{"compound": "NaMgAs", "space_group": "P4/nmm", "system": "-2.25% biaxial strain in the (001) plane, other dimensions held", "method": "PET-OMAD-S (machine-learned potential)", "energy relative to the unstrained structure [meV atom⁻¹]": 6.504, "⟨σ_∥⟩ (tension positive) [GPa]": -2.108}
{"compound": "Ge₇Si", "space_group": "P3m1", "system": "+3% biaxial strain parallel to (0001), zero out-of-plane strain", "method": "GGA-PBEsol", "energy relative to the unstrained structure [meV atom⁻¹]": 20.93, "⟨σ_∥⟩ (tension positive) [GPa]": 4.627}